{"formula": "ZnMoO4", "sg": "P-1", "case": "Co on Zn's site", "xc": "the study of a defect in HSE06 (with r2SCAN's lattice and size correction)", "donor level below the CBM (HSE06) [eV]": 3.91, "HSE06 defect acceptor level above the VBM [eV]": 5.15, "deepest defect energy level above the VBM or below the CBM, whichever is closer (DFT-HSE06) [eV]": 1.38}
{"formula": "Sc5HfN4", "sg": "C2/m", "case": "(11-2) surface", "xc": "DFT (PBEsol)", "surface formation energy [J/m²]": 1.40}
{"formula": "AsSeS5", "sg": "P1", "xc": "r2SCAN+rVV10", "heat of formation [eV per atom]": 0.02}
{"formula": "Ti3TaN", "sg": "Pm-3m", "xc": "r2SCAN+rVV10", "net magnetic moment μ [Bohr magnetons per atom]": 0.00}